{"formula": "Hf2TiNb2C2N3", "sg": "Imm2", "xc": "r2SCAN+rVV10", "remark": "doubtful: it includes the strain energy of another functional's geometry", "Ti3Nb2C2N3–Hf3Nb2C2N3 mixing energy (Imm2 endmembers as reference) [meV/atom]": 3.829}